We ran DFT-r2SCAN on monoclinic CaAs₂O₆ [C2/c] and found that its density is 3.50 g/cc, its formation energy with respect to competing phases is 77 meV/atom and its energy of cohesion is 4.62 eV/atom.